{"formula": "BiPS₄", "sg": "P2₁/c", "xc": "HSE06", "calculated layer band gap [eV]": 2.93}
{"formula": "Hf₂SeS₃", "sg": "P3̄m1", "xc": "HSE06", "calculated layer band gap [eV]": 1.69}